[r²SCAN] orthorhombic Nb₃SiC in Cmcm, orthorhombic: Re(ε) at 633 nm = 2.0, imaginary permittivity ε″ at 633 nm = 24
[r²SCAN] orthorhombic HfIrPt in Cmcm, orthorhombic: Re(ε) at 633 nm = 4.1, imaginary permittivity ε″ at 633 nm = 27
[r²SCAN] tetragonal Zr₃Sn₂ in P4/mbm, tetragonal: Re(ε) at 633 nm = 3.3, imaginary permittivity ε″ at 633 nm = 19
[r²SCAN] orthorhombic Ca₂AgIn₅ in Cmcm, orthorhombic: Re(ε) at 633 nm = -10, imaginary permittivity ε″ at 633 nm = 29
[r²SCAN] tetragonal YHfPd₂ in P4/mmm, tetragonal: Re(ε) at 633 nm = -5.0, imaginary permittivity ε″ at 633 nm = 9.7
[r²SCAN] BaSr3Al8 in R3m: Re(ε) at 633 nm = -8.8, imaginary permittivity ε″ at 633 nm = 17
[r²SCAN] Sc6As2P3S in C2/m: Re(ε) at 633 nm = 9.9, imaginary permittivity ε″ at 633 nm = 11
[r²SCAN] monoclinic AgZnGa₂ in C2/c, monoclinic: Re(ε) at 633 nm = -28, imaginary permittivity ε″ at 633 nm = 32
[r²SCAN] orthorhombic Zr₂Cu₃Zn₄ in Fmmm, orthorhombic: Re(ε) at 633 nm = -4.9, imaginary permittivity ε″ at 633 nm = 28
[r²SCAN+rVV10] trigonal BaSrPt₂As₂ in P-3m1, trigonal: Re(ε) at 633 nm = -4.1, imaginary permittivity ε″ at 633 nm = 6.5
[r²SCAN] LaMgIn2 in Cmcm: Re(ε) at 633 nm = -1.5, imaginary permittivity ε″ at 633 nm = 23
[r²SCAN] MgHf4Zr5 in P4/mmm: Re(ε) at 633 nm = -5.9, imaginary permittivity ε″ at 633 nm = 20